{"formula": "cubic Ca₃PI₃", "sg": "I4₁32", "case": "neutral interstitial Cu atom, 28-atom cell, from the pure elements", "xc": "rVV10", "remark": "doubtful: it includes the strain energy of another functional's geometry", "E_form [eV]": 2.15}
{"formula": "cubic Ir₂P(111) slab", "sg": "Fm3̄m", "case": "9.7 Å film", "xc": "DFT (PBE)", "mean density of states in a window of roughly ±0.2 eV centred on EF [states/eV per atom]": 0.342}
{"formula": "rhombohedral Ga₁₃Ge₂", "sg": "R3̄m", "case": "Cl dopant on a Ga site (next to 2 Ge), 1 in 26", "xc": "WC", "remark": "doubtful: it includes the strain energy of another functional's geometry", "substitutional energy [eV]": -1.11}
{"formula": "L21 NbRu₂Al(110) slab", "case": "4.4 Å film", "xc": "DFT (PBEsol)", "work function [eV]": 4.71}
{"formula": "trigonal MnFeTe₂(101̄0) slab", "sg": "P3̄m1", "case": "10.8 Å film", "xc": "DFT (PBE)", "magnetic moment per atom [μ_B/atom]": 1.29}
{"formula": "VTiTaC3", "sg": "I4mm", "case": "(110) surface, 4.3 Å film", "xc": "DFT (PBEsol)", "mean density of states in a window of roughly ±0.2 eV centred on EF [states/eV per atom]": 0.459}
{"formula": "orthorhombic SnTiO₄", "sg": "Pmmm", "xc": "DFT (r2SCAN)", "calculated energy gap [eV]": 2.23}
{"formula": "trigonal Ga₃P₂Sb", "sg": "P3m1", "xc": "DFT (PBE)", "remark": "doubtful: it includes the strain energy of another functional's geometry", "E_form [eV per atom]": -0.23}
{"formula": "corundum-type In₂O₃(0001) slab", "sg": "R3̄c", "case": "9.8 Å film", "experiment": "In2O3 (Ia-3): ionisation energy 8.15 eV", "xc": "PBE0@PBE", "ionization potential (IP) [eV]": 8.01}
{"formula": "cubic Ru(110) slab", "sg": "Fm3̄m", "case": "8.1 Å film", "xc": "SevenNet-0 (machine-learned potential)", "surface energy [J m-2]": 3.11}
{"formula": "monoclinic Ge₄STeSe₂", "sg": "Pm", "xc": "r2SCAN+rVV10", "electron band mass [m_0]": 0.28}
{"formula": "Mn4Co3IrSi4", "sg": "Pm", "xc": "PET-OMat-S (machine-learned potential)", "polycrystalline shear wave velocity [km/s]": 3.221, "Debye temperature ΘD from the average sound velocity [K]": 460.8}
{"formula": "CaMgC4", "sg": "Cm", "case": "(010) surface, 3.7 Å film", "xc": "DFT (PBE)", "ionization potential (IP) [eV]": 6.71}
{"formula": "rhombohedral ZrTiN₂", "sg": "R3̄m", "case": "Pb dopant on a Zr site, 14.3% Pb", "xc": "DFT (PBE)", "mean density of states in a window of roughly ±0.4 eV centred on EF [states/eV per atom]": 0.366}
{"formula": "Hf2CSn MAX phase", "sg": "P63/mmc", "case": "Pb substituting for Sn, 12.5% Pb", "xc": "DFT (r2SCAN)", "cell length a [Å]": 3.337, "unit-cell edge length c [Å]": 14.39, "doped-site bond distance d_avg, averaged over the 12 nearest neighbours [Å]": 3.210, "relative variation of the volume per atom [%]": 0.491}
{"formula": "Bi2Te3", "sg": "R-3m", "experiment": "formation enthalpy -77.4 kJ/mol (298 K)", "xc": "PET-MAD-S 1.6+D3(BJ) (machine-learned potential)", "E_form [eV per atom]": -0.29}